Simulation summary

When O-deficient site (V_O) with added S close to the a-Al₂O₃/a-InGa₃Zn₂O₈ interface (in the amorphous InGa₃Zn₂O₈, 0.3 Å away from interface 1) is calculated with TASK (remark: one site in one model; a metastable level in HSE06; the glass itself may hold the carrier; the passivant doesn't stay bonded at the defect; includes a wider rearrangement of the stack; an unsure charge correction; its depth differs with its charge; the same calculation in HSE06 missed its lab check), the defect level (+6/+5) above E_V of a-InGa₃Zn₂O₈ is 2.20 eV and the defect level (+5/+4) above E_V of a-InGa₃Zn₂O₈ is 0.42 eV. When interstitial O near the interface of amorphous HfO2 on amorphous InGa3Zn2O8 (1.0 Å into the amorphous InGa3Zn2O8 from interface 2, bonded to 1 Hf + 1 In + 2 O at charge +2, bonded to 2 Hf + 1 In at charge -2) is calculated with DFT-HSE06 (remark: one site in one model; a metastable level; the glass itself may hold the carrier; the defect moves or rebonds away from this site; this method missed its lab check), the defect level (0/-1) above E_V of a-InGa₃Zn₂O₈ is 2.85 eV, the CTL (0/-1) depth below the a-InGa₃Zn₂O₈ CBM is 0.01 eV, the defect level (0/-1) above E_V of a-HfO₂ is 2.75 eV and the CTL (0/-1) depth below the a-HfO₂ CBM is 2.80 eV.